Computed values

Sr2ZnWO6 in Fm-3m / r²SCAN / density of states effective mass for electrons: 4.8 m_e / NC (300 K): 2.6e+20 cm^-3 / gap to the next-higher conduction band: 0.36 eV / valence-band hole effective mass: 0.82 m_e / density of states effective mass of holes: 8.9 m_e / NV (300 K): 6.6e+20 cm^-3
TlCeAgS3 in Cmcm / r²SCAN+rVV10 / density of states effective mass for electrons: 28 m_e / NC (300 K): 3.7e+21 cm^-3 / gap to the next-higher conduction band: 0.00 eV / valence-band hole effective mass: 1.6 m_e / density of states effective mass of holes: 2.2 m_e / NV (300 K): 8.4e+19 cm^-3
K2TeSe2 in Cmc21 / r²SCAN+rVV10 / density of states effective mass for electrons: 1.3 m_e / NC (300 K): 3.6e+19 cm^-3 / gap to the next-higher conduction band: 0.18 eV / valence-band hole effective mass: 0.70 m_e / density of states effective mass of holes: 1.1 m_e / NV (300 K): 3e+19 cm^-3
TlYFeCl6 in C2 / r²SCAN+U+rVV10 / density of states effective mass for electrons: 8.4 m_e / NC (300 K): 6.1e+20 cm^-3 / splitting between the lowest CB and the next like-spin CB: 0.14 eV / opposite-spin CB edge relative to the overall CB minimum: 1.02 eV / valence-band hole effective mass: 17 m_e / density of states effective mass of holes: 9.5 m_e
Sr12Mn6O23 in P-1 / r²SCAN+U / density of states effective mass for electrons: 1.2 m_e / NC (300 K): 3.2e+19 cm^-3 / splitting between the lowest CB and the next like-spin CB: 0.79 eV / opposite-spin CB edge relative to the overall CB minimum: 0.61 eV / valence-band hole effective mass: 6.7 m_e / density of states effective mass of holes: 7.4 m_e
CdAlRhS4 in P4122 / r²SCAN / density of states effective mass for electrons: 1.8 m_e / NC (300 K): 6.1e+19 cm^-3 / gap to the next-higher conduction band: 0.00 eV / valence-band hole effective mass: 2.1 m_e / density of states effective mass of holes: 3.4 m_e / NV (300 K): 1.6e+20 cm^-3
ordered Rb0.5Na0.5GaBr4 in R-3 / r²SCAN+rVV10 / density of states effective mass for electrons: 0.48 m_e / NC (300 K): 8.3e+18 cm^-3 / gap to the next-higher conduction band: 0.51 eV / valence-band hole effective mass: 8.0 m_e / density of states effective mass of holes: 14 m_e / NV (300 K): 1.2e+21 cm^-3
olivine-type LiScGeO4 / r²SCAN / density of states effective mass for electrons: 0.64 m_e / NC (300 K): 1.3e+19 cm^-3 / gap to the next-higher conduction band: 0.41 eV / valence-band hole effective mass: 2.6 m_e / density of states effective mass of holes: 5.1 m_e / NV (300 K): 2.9e+20 cm^-3
Ba2CdPuO6 in P21/c / r²SCAN / density of states effective mass for electrons: 16 m_e / NC (300 K): 1.6e+21 cm^-3 / splitting between the lowest CB and the next like-spin CB: 0.00 eV / valence-band hole effective mass: 18 m_e / density of states effective mass of holes: 8.7 m_e / NV (300 K): 6.4e+20 cm^-3
U2(C2O4)F6·2H2O in C2/c / r²SCAN+U / density of states effective mass for electrons: 30 m_e / NC (300 K): 4e+21 cm^-3 / splitting between the lowest CB and the next like-spin CB: 0.00 eV / density of states effective mass of holes: 32 m_e / NV (300 K): 4.6e+21 cm^-3 / energy separation to the next valence band of the same spin: 0.00 eV
Ga2GeS4 in Cccm / r²SCAN / density of states effective mass for electrons: 2.7 m_e / NC (300 K): 1.1e+20 cm^-3 / gap to the next-higher conduction band: 0.00 eV / valence-band hole effective mass: 0.59 m_e / density of states effective mass of holes: 1.2 m_e / NV (300 K): 3.5e+19 cm^-3
PaGeO4F in C2/m / r²SCAN / density of states effective mass for electrons: 22 m_e / NC (300 K): 2.6e+21 cm^-3 / gap to the next-higher conduction band: 0.00 eV / valence-band hole effective mass: 2.6 m_e / density of states effective mass of holes: 3.8 m_e / NV (300 K): 1.9e+20 cm^-3
Li2PtI6 in R-3 / r²SCAN+rVV10 / density of states effective mass for electrons: 4.4 m_e / NC (300 K): 2.3e+20 cm^-3 / gap to the next-higher conduction band: 0.09 eV / valence-band hole effective mass: 1.4 m_e / density of states effective mass of holes: 2.0 m_e / NV (300 K): 7e+19 cm^-3
C11H11N5O7 in P-1 / r²SCAN+rVV10 / density of states effective mass for electrons: 8.4 m_e / NC (300 K): 6.1e+20 cm^-3 / gap to the next-higher conduction band: 0.09 eV / valence-band hole effective mass: 3.8 m_e / density of states effective mass of holes: 6.4 m_e / NV (300 K): 4e+20 cm^-3
BaTbPuO6 in P-31c / r²SCAN / density of states effective mass for electrons: 13 m_e / NC (300 K): 1.1e+21 cm^-3 / splitting between the lowest CB and the next like-spin CB: 0.00 eV / opposite-spin CB edge relative to the overall CB minimum: 0.15 eV / valence-band hole effective mass: 4.3 m_e / density of states effective mass of holes: 2.8 m_e
natalyite (NaVSi2O6) / r²SCAN+U / density of states effective mass for electrons: 17 m_e / NC (300 K): 1.8e+21 cm^-3 / splitting between the lowest CB and the next like-spin CB: 1.21 eV / valence-band hole effective mass: 19 m_e / density of states effective mass of holes: 20 m_e / NV (300 K): 2.3e+21 cm^-3
NaTl3In2Br6 in C2/m / r²SCAN+rVV10 / density of states effective mass for electrons: 0.59 m_e / NC (300 K): 1.1e+19 cm^-3 / gap to the next-higher conduction band: 0.95 eV / valence-band hole effective mass: 0.89 m_e / density of states effective mass of holes: 1.4 m_e / NV (300 K): 4.4e+19 cm^-3
CrVWO6 in P-31c / r²SCAN+U / density of states effective mass for electrons: 2.4 m_e / NC (300 K): 9.4e+19 cm^-3 / splitting between the lowest CB and the next like-spin CB: 0.52 eV / opposite-spin CB edge relative to the overall CB minimum: 0.70 eV / valence-band hole effective mass: 3.0 m_e / density of states effective mass of holes: 5.9 m_e
Na3Sc2AlO6 in C2/m / r²SCAN / density of states effective mass for electrons: 3.2 m_e / NC (300 K): 1.4e+20 cm^-3 / gap to the next-higher conduction band: 0.25 eV / valence-band hole effective mass: 2.5 m_e / density of states effective mass of holes: 6.7 m_e / NV (300 K): 4.4e+20 cm^-3
β-Cu5O2(SeO3)2Cl2 / r²SCAN / density of states effective mass for electrons: 12 m_e / NC (300 K): 9.9e+20 cm^-3 / splitting between the lowest CB and the next like-spin CB: 0.00 eV / valence-band hole effective mass: 9.2 m_e / density of states effective mass of holes: 8.0 m_e / NV (300 K): 5.7e+20 cm^-3
CuCoF7 in Imma / r²SCAN+U / density of states effective mass for electrons: 2.9 m_e / NC (300 K): 1.2e+20 cm^-3 / splitting between the lowest CB and the next like-spin CB: 0.39 eV / valence-band hole effective mass: 6.0 m_e / density of states effective mass of holes: 9.0 m_e / NV (300 K): 6.7e+20 cm^-3
TlAgMnCl6 in P312 / r²SCAN+U+rVV10 / density of states effective mass for electrons: 0.30 m_e / NC (300 K): 4.2e+18 cm^-3 / splitting between the lowest CB and the next like-spin CB: 0.92 eV / valence-band hole effective mass: 1.5 m_e / density of states effective mass of holes: 6.4 m_e / NV (300 K): 4.1e+20 cm^-3
CsGe in I41/acd / r²SCAN / density of states effective mass for electrons: 1.0 m_e / NC (300 K): 2.7e+19 cm^-3 / gap to the next-higher conduction band: 0.00 eV / valence-band hole effective mass: 1.5 m_e / density of states effective mass of holes: 1.3 m_e / NV (300 K): 3.7e+19 cm^-3
Cs2RbRuCl6 in Fm-3m / r²SCAN+rVV10 / density of states effective mass for electrons: 3.5 m_e / NC (300 K): 1.7e+20 cm^-3 / splitting between the lowest CB and the next like-spin CB: 1.61 eV / opposite-spin CB edge relative to the overall CB minimum: 1.26 eV / valence-band hole effective mass: 7.4 m_e / density of states effective mass of holes: 6.3 m_e